According to effective-mass theory with HSE06 parameters, Mg-doped GaP (1×10¹³ cm⁻³) under +0.39% strain has an rms radial extent of 2.48 nm.